First-principles data

1. initially bare 4H-SiC(11-20) after adsorption of 3.7 O per nm², A = 1.07 nm² per surface cell: r2SCAN+rVV10 (remark: a lower structure may exist; a rebuilt layer, which a real surface needn't reach; this method missed its lab check on level shifts) E_VBM − E_vac for the upper half of the slab -5.73 eV, vacuum-referenced CBM projected on the upper half of the slab -4.11 eV